When fluorine trapped by the scandium vacancy in Al3Sc (scandium trialuminide) [#221] is calculated with RPBE on rescaled r2SCAN geometries (remark: not checked against measurements), the log10 of the vacancies per host atom needed to trap half of the F (100 °C) is -12.8, the log10 of the vacancies per host atom needed to trap half of the F (400 °C) is -7.3 and the log10 of the vacancies per host atom needed to trap half of the F (800 °C) is -4.7.